Simulation summary

When Sb on Se's site at the intrinsic stacking fault on (111) in ZnSe [F-43m] (charge -1) is calculated with r2SCAN, the Bader charge on Sb at the site closest to the fault plane is -0.52 e, the nearest-neighbour distance of Sb at the site closest to the fault plane is 2.508 Å, the Bader charge on Sb in the bulk-like region far from the fault is -0.51 e and the dNN(Sb) far from the fault is 2.505 Å. When an N atom (bonded to 2 H, and to 2 Rh of the surface) of intact adsorbed NH2 on bare Rh(111) (coverage 1.01 per nm²) is calculated with r²SCAN+rVV10, the r(N-H) is 1.02 Å, the N(adsorbate)-Rh(surface) bond distance is 2.05 Å and the perpendicular height above the outermost heavy atom of the adsorbate-free substrate is 1.7 Å. When the dissociative attachment process e + WOCl₃ → Cl⁻ + WOCl₂ in the gas phase is calculated with r²SCAN-D4//ωB97X-D3(BJ) (remark: not checked against measurements; a ground state's spin is unsure), the thermochemical reaction threshold ΔE(0 K) is 0.35 eV. When the TaN(101̄1) surface reaction (CH₃)₃CNH* → (CH₃)₃CN* + H* (ε phase, N-terminated slab) is calculated with rev-vdW-DF2, the breaking N-H bond distance at the TS is 1.42 Å, the abs(ν_imag) at the TS, rigid slab is 1286 cm^-1, the net Bader charge on the adsorbate in the activated complex is -1.00 e and the ZPVE correction to the forward barrier height is -0.17 eV. When the gas-phase dissociative electron attachment e⁻ + CuCp → Cu⁻ + Cp is calculated with PBE0-D3(BJ)//ωB97X-D3(BJ) (remark: not checked against measurements), the thermochemical reaction threshold ΔE(0 K) is 1.05 eV. When the reaction Hf* + CO(g) → Hf(CO)* at a top Hf atom (originally bonded to 6 F) on HfF4(100) (1.52 nm² cell) is calculated with rev-vdW-DF2//r²SCAN+rVV10 (remark: not checked against measurements), the energy change on ligand uptake is -0.40 eV. We ran RPBE//r²SCAN+rVV10 on the etch step *Pt + *F → PtF(g) (the Pt is an adatom, and takes F from the terrace) on Pt(111) with 0.9 F per nm² on its terrace (1.07 nm² cell) (remark: not checked against measurements; another form of the site takes a further ligand with no barrier; its electronic state is in doubt; the open-shell product is less sure) and found that its ΔE to the separated products is 2.72 eV. We ran harmonic transition-state theory on RPBE//rev-vdW-DF2 on dissociation of adsorbed CN into C* and N* on Mo(321) and found that its log10 of the forward rate constant in s⁻¹ at 200 °C is 1.0, its log10 of the forward rate constant in s⁻¹ at 300 °C is 3.0, its log10 of the forward rate constant in s⁻¹ at 400 °C is 4.5 and its 300 °C reverse rate constant per site at unit coverages, log10(k/s⁻¹) is 0.9. When OsOF₄⁻(g) → OsOF₃⁻(g) + F(g) is calculated with ωB97M-V//ωB97X-D3(BJ) (remark: not checked against measurements), the dissociation energy at 0 K is 3.61 eV. We ran rev-vdW-DF2 on the surface reaction Al(CH₃)₂* + IrCl(CO)₃* ⟶ Al(CH₃)₂Cl* + Ir(CO)₃* on the Al/Ir-terminated IrAl(110) slab (remark: this method missed its lab check) and found that its activation barrier from reactants adsorbed at infinite separation is 0.39 eV. When interstitial arsenic in 2H-molybdenum disulphide is calculated with r²SCAN+rVV10 with HSE06 band edges (remark: a lower state may be missing; a further charge may be stable), the lowest stable charge state q is -1 e. When a free-standing (110) film of 8 cation layers cut from monoclinic (P21/c) ZrO2 (with 1 × (O added as a peroxide) on each face per 39 Å² cell) is calculated with r²SCAN+rVV10 (remark: not checked against measurements), the layer-resolved ECoN averaged over both slab faces, cation layer 1 from the surface is 5.6, the layer-resolved ECoN averaged over both slab faces, cation layer 2 from the surface is 6.9, the layer-resolved ECoN averaged over both slab faces, cation layer 3 from the surface is 6.6 and the layer-resolved ECoN averaged over both slab faces, cation layer 4 from the surface is 6.7.